{"compound": "tetragonal Pt₂Si", "method": "DFT-PBEsol", "D(E) averaged from about 0.2 eV below to about 0.2 eV above E_F [states/eV per atom]": 0.249, "mean Fermi speed [10⁵ m/s]": 10.49, "isotropic shear modulus μ (Hill approximation) [GPa]": 69.41, "E_VRH [GPa]": 189.3, "C11 [GPa]": 316.2, "C12 [GPa]": 220.0}
{"compound": "La₄Mg₃Ge", "space_group": "P4/mmm, No. 123", "system": "(110)-plane biaxial strain: +1%", "method": "DFT-HSE06", "calculated band-gap energy [eV]": 0.00}
{"compound": "perovskite NiKF₃", "space_group": "Pm3̄m, No. 221", "system": "(001)-plane biaxial strain: +0.75%", "method": "TPSS", "magnetic moment per atom [μB per atom]": 0.00}
{"compound": "PtCaO₃", "space_group": "P6₃mc, No. 186", "method": "r2SCAN+rVV10", "directionally averaged hole effective mass (harmonic mean) [mₑ]": 1.806}
{"compound": "PbCuF₆", "space_group": "R3̄, No. 148", "method": "PBEsol+DMFT", "largest persistent d-electron local moment in the paramagnet [μB]": 0.946, "max. d-shell μ_inst [μB]": 0.983}
{"compound": "Ga3B3As4Sb2", "space_group": "P3m1", "method": "PET-OMAD-S (machine-learned potential)", "isotropic shear modulus μ (Hill approximation) [GPa]": 50.08, "E_VRH [GPa]": 125.2, "C11 [GPa]": 153.7, "C12 [GPa]": 50.36, "C13 [GPa]": 39.52, "C33 [GPa]": 185.7}
{"compound": "Al₄GaN₂As₃", "space_group": "I4̄m2, No. 119", "method": "DFT-r2SCAN", "bulk modulus B [GPa]": 106}
{"compound": "MoCoBa₂O₆", "space_group": "Fm3̄m, No. 225", "method": "DFT-PBEsol", "D(E) averaged from about 0.2 eV below to about 0.2 eV above E_F [states/eV per atom]": 0.434, "electron spin polarization in an energy window around E_F [%]": -98.94, "isotropic shear modulus μ (Hill approximation) [GPa]": 66.44, "E_VRH [GPa]": 173.8, "C11 [GPa]": 208.6, "C12 [GPa]": 122.5}
{"compound": "I3F", "space_group": "Cmc21", "method": "HSE06+D3", "density ρ [g/cm3]": 4.250, "average nearest-neighbor distance [angstrom]": 2.395, "cell parameter a [angstrom]": 8.074, "b [angstrom]": 9.413, "c [angstrom]": 8.219, "mean first-shell distance ⟨R⟩ for the I site [angstrom]": 2.527}
{"compound": "Cu₃Ni₅", "space_group": "R3̄m, No. 166", "method": "DFT-PBEsol", "D(E) averaged from about 0.2 eV below to about 0.2 eV above E_F [states/eV per atom]": 1.167, "maximum spin magnetic moment on a single atom [μB]": 0.387, "magneto-crystalline anisotropy energy per atom (positive values indicate an easy axis) [meV per atom]": 0.002, "magnetocrystalline anisotropy energy per unit volume (positive values favor an easy axis) [MJ/m³]": 0.036, "μ_orb of the most magnetic element [μB]": 0.034}
{"compound": "ordered Ge₀.₅Si₂Sn₀.₅C₂", "space_group": "I4̄, No. 82", "method": "TASK", "average electron effective mass [mₑ]": 0.28}
{"compound": "Pt₃TeS₃Se₂", "space_group": "P3m1, No. 156", "method": "RPA@r2SCAN", "ΔH_f [eV/atom]": -0.39}
{"compound": "FrKGaAgCl6", "space_group": "F-43m", "system": "on the lattice of FrKScAgCl6", "method": "RS-DDH", "calculated smallest direct gap [eV]": 3.463, "median optical excitation energy [eV]": 11.48}
{"compound": "Mn₂Ge", "space_group": "P6₃/mmc, No. 194", "system": "-2% uniaxial deformation along [0001]", "method": "DFT-r2SCAN", "calculated band-gap energy [eV]": 0.00}
{"compound": "CuFeAg₂P₂O₈", "space_group": "P4̄, No. 81", "method": "DFT-r2SCAN", "bulk modulus B [GPa]": 61}
{"compound": "InCo₂FeN", "space_group": "P4/mmm, No. 123", "method": "PET-OMat-S (machine-learned potential)", "lowest zone-center optical phonon frequency (negative if imaginary) [cm^-1]": 150.7}
{"compound": "Zn₃Hf₂Si", "space_group": "Fmmm, No. 69", "method": "DFT-HSE06", "calculated band-gap energy [eV]": 0.00}
{"compound": "MnBa₂O₃", "space_group": "P3̄m1, No. 164", "system": "at p = 8 GPa", "method": "PBEsol+DMFT", "largest persistent d-electron local moment in the paramagnet [μB]": 4.866, "max. d-shell μ_inst [μB]": 4.880}
{"compound": "Cd₂Zn₂Y₂Mg", "space_group": "P1̄, No. 2", "method": "r2SCAN+SOC", "D(E) averaged from about 0.4 eV below to about 0.4 eV above E_F [states/eV per atom]": 0.546}
{"compound": "GaCrF₆", "space_group": "P3, No. 143", "method": "vdW-DF2", "calculated band-gap energy [eV]": 1.80}
{"compound": "InCuAu₂", "space_group": "I4/mmm, No. 139", "method": "PET-OMAD-S (machine-learned potential)", "lowest zone-center optical phonon frequency (negative if imaginary) [cm^-1]": 53.98}
{"compound": "AgVHf", "space_group": "P4/nmm, No. 129", "method": "PET-OMAD-S (machine-learned potential)", "ΔH_f [eV/atom]": -0.02}
{"compound": "ScIrRh2", "space_group": "P4/mmm", "method": "DFT-HSE06", "remark": "doubtful: it includes the strain energy of another functional's geometry", "ΔH_f [eV/atom]": -0.75}
{"compound": "Cu₃TaZr₂", "space_group": "P4/mmm, No. 123", "method": "r2SCAN+rVV10", "remark": "doubtful: the cells may be in different spin or electronic states, so their differences needn't come from the stated change", "ΔH_f [eV/atom]": 0.01}